Simulation summary

Formula, Symmetry, Case, Functional, Remark, Result
trigonal MgCd3Zn2S6, #156, +1% biaxial strain in the (0001) plane, PBE, -, CBM effective mass 0.16 mₑ
orthorhombic PbSiGe2, #25, +0.8% uniaxial strain along [100], PBEsol, -, longest Si–neighbour distance in the first coordination sphere 2.638 Å; average lateral strain -0.206 %
Ba2BiNbO6, P4/mmm, -, PBEsol, -, ΔHf -2.41 eV atom⁻¹
tetragonal Y2ScAlO6, #123, -, MACE-MPA-0 (machine-learned potential), -, lowest ω_opt(Γ) (< 0 if imaginary) -288.8 cm-1
monoclinic BaMgF2I2, #8, -, PBE, -, ΔHf -2.56 eV atom⁻¹
orthorhombic VTi3O8, #21, -, PBE, -, density ρ 3.884 g cm⁻³; ⟨dNN⟩ 1.932 Å; lattice constant a 5.360 Å; b-axis lattice constant 9.598 Å; length of lattice vector c 5.361 Å; average distance from the V site to its 6 nearest neighbors 1.930 Å
tetragonal Ge5SiN8, #82, -, MACE-MPA-0+D3(BJ) (machine-learned potential), without LO-TO splitting, highest optical phonon frequency at Γ 855 cm-1
trigonal HfW3Mo2N6, #164, +1% biaxial strain in the (0001) plane, MACE-MPA-0 (machine-learned potential), -, strain energy Es 4.473 meV per atom; mean in-plane normal stress in the tension-positive convention 6.678 GPa